First-principles data

Within r²SCAN, Ti3NiZn2 (P4mm) is found to have an occupation n_3d per Ti atom of 3.1, an EF-referenced center of mass of the occupied Ti 3d partial DOS of -1.59 eV, an occupation n_3d per Ni atom of 8.9, an EF-referenced center of mass of the occupied Ni 3d partial DOS of -2.33 eV, an occupation n_3d per Zn atom of 9.9 and an EF-referenced center of mass of the occupied Zn 3d partial DOS of -7.44 eV.